Si(CH3)3Cl(ads) on clean Au(111), molecularly adsorbed at 0.86 per nm²
functional: r2SCAN+rVV10
remark: the real surface's reconstruction is left out
surface deformation energy: 0.00 eV
molecular deformation energy on adsorption: 0.01 eV
interaction energy between the deformed adsorbate and the deformed surface: -0.60 eV
nonlocal correlation contribution to the adsorption energy (dispersion): -0.41 eV

WCl₅ adsorbed on aminated monoclinic HfO₂(001), with 3.8 bridging NH₂ and 3.8 bridging OH per nm², molecularly adsorbed at 0.95 per nm²
functional: r2SCAN+rVV10
remark: partly dissociated, with a bond stretched by over 18%; the surface is metastable, as it has a lower form
surface deformation energy: 2.29 eV
molecular deformation energy on adsorption: 3.57 eV
interaction energy between the deformed adsorbate and the deformed surface: -7.91 eV
nonlocal correlation contribution to the adsorption energy (dispersion): -0.75 eV
ΔZPE of adsorption: 0.04 eV
top harmonic vibrational wavenumber of the adsorbate: 359 1/cm

MeOH adsorbed on fluorinated rutile GeO2(110), with 5.6 terminal F and 5.6 bridging F per nm², coverage 0.93 per nm², intact
functional: r2SCAN+rVV10
remark: the gap nearly closes, so it's sensitive to the cell and method
surface deformation energy: 0.03 eV
molecular deformation energy on adsorption: 0.00 eV
interaction energy between the deformed adsorbate and the deformed surface: -0.48 eV
nonlocal correlation contribution to the adsorption energy (dispersion): -0.16 eV
ΔZPE of adsorption: 0.05 eV
top harmonic vibrational wavenumber of the adsorbate: 3776 1/cm

N2H4 adsorbed on fluorinated β-Ga2O3(010), with 2.9 terminal F and 8.7 bridging F per nm², coverage 0.73 per nm², intact
functional: r2SCAN+rVV10
remark: the surface is metastable, as it has a lower form; a bond of the surface opens
surface deformation energy: 0.69 eV
molecular deformation energy on adsorption: 0.16 eV
interaction energy between the deformed adsorbate and the deformed surface: -3.17 eV
nonlocal correlation contribution to the adsorption energy (dispersion): -0.19 eV
ΔZPE of adsorption: 0.13 eV
top harmonic vibrational wavenumber of the adsorbate: 3547 1/cm

Ti(NMe2)4 adsorbed on Ge(100)-(2×1), with one OH and one H on each dimer, and every OH on the same side of the row, molecularly adsorbed at 0.78 per nm²
functional: r2SCAN+rVV10
remark: at best metastable, as a reacted form is lower in r2SCAN+rVV10
surface deformation energy: 1.80 eV
molecular deformation energy on adsorption: 1.19 eV
interaction energy between the deformed adsorbate and the deformed surface: -4.00 eV
nonlocal correlation contribution to the adsorption energy (dispersion): -0.79 eV

WF6 adsorbed on GaN(10-10), with one OH on each top Ga and one H on each top N, coverage 1.01 per nm², intact
functional: r2SCAN+rVV10
remark: at best metastable, as a reacted form is lower in r2SCAN+rVV10; a bond of the surface opens
surface deformation energy: 3.15 eV
molecular deformation energy on adsorption: 3.73 eV
interaction energy between the deformed adsorbate and the deformed surface: -8.31 eV
nonlocal correlation contribution to the adsorption energy (dispersion): -0.39 eV

octafluorocyclobutane adsorbed on bare Ni(111), molecularly adsorbed at 1.20 per nm²
functional: r2SCAN+rVV10
surface deformation energy: 0.00 eV
molecular deformation energy on adsorption: 0.01 eV
interaction energy between the deformed adsorbate and the deformed surface: -0.42 eV
nonlocal correlation contribution to the adsorption energy (dispersion): -0.34 eV

adsorbed ZrCl₄ on a bare α-Al₂O₃ (11̄02) surface, molecularly adsorbed at 0.82 per nm²
functional: r2SCAN+rVV10
surface deformation energy: 1.79 eV
molecular deformation energy on adsorption: 2.14 eV
interaction energy between the deformed adsorbate and the deformed surface: -7.58 eV
nonlocal correlation contribution to the adsorption energy (dispersion): -0.61 eV
ΔZPE of adsorption: 0.05 eV
top harmonic vibrational wavenumber of the adsorbate: 395 1/cm

ZrCl₄ on a-Si₃N₄ with 4.3 F and 4.3 NH per nm², molecularly adsorbed at 0.86 per nm²
functional: r2SCAN+rVV10
remark: one small patch, and a learned potential made the glass; the surface is metastable, as it has a lower form
surface deformation energy: 0.31 eV
molecular deformation energy on adsorption: 0.33 eV
interaction energy between the deformed adsorbate and the deformed surface: -1.61 eV
nonlocal correlation contribution to the adsorption energy (dispersion): -0.40 eV
ΔZPE of adsorption: 0.02 eV
top harmonic vibrational wavenumber of the adsorbate: 396 1/cm

CoCp(CO)2 adsorbed on a free monolayer of WS2, molecularly adsorbed at 0.72 per nm²
functional: r2SCAN+rVV10
surface deformation energy: 0.00 eV
molecular deformation energy on adsorption: 0.00 eV
interaction energy between the deformed adsorbate and the deformed surface: -0.53 eV
nonlocal correlation contribution to the adsorption energy (dispersion): -0.40 eV

Sn(NMe2)4 adsorbed on θ-TaN(0001), with a full layer of NH in the places of the next N, molecularly adsorbed at 1.12 per nm²
functional: r2SCAN+rVV10
remark: an idealized termination
surface deformation energy: 0.04 eV
molecular deformation energy on adsorption: 0.18 eV
interaction energy between the deformed adsorbate and the deformed surface: -1.07 eV
nonlocal correlation contribution to the adsorption energy (dispersion): -0.84 eV

O2 adsorbed on fluorinated hexagonal La2O3(0001), with 15.0 F per nm², coverage 0.83 per nm², intact
functional: r2SCAN+rVV10
remark: one of several forms of this termination; the surface is metastable, as it has a lower form
surface deformation energy: 0.00 eV
molecular deformation energy on adsorption: 0.00 eV
interaction energy between the deformed adsorbate and the deformed surface: -0.19 eV
nonlocal correlation contribution to the adsorption energy (dispersion): -0.10 eV
ΔZPE of adsorption: 0.02 eV
top harmonic vibrational wavenumber of the adsorbate: 1623 1/cm